Simulation summary

With rev-vdW-DF2, we obtain for CH3NC(CH3)NCH2_ads on ruthenium (0001) a minimum bond length from adsorbed-species carbon to surface ruthenium of 2.15 Å, a minimum bond length from adsorbed-species nitrogen to surface ruthenium of 2.11 Å, a r_max(C–N), adsorbate-internal bonds of 1.46 Å and a carbon–carbon bond length in the adsorbate of 1.50 Å.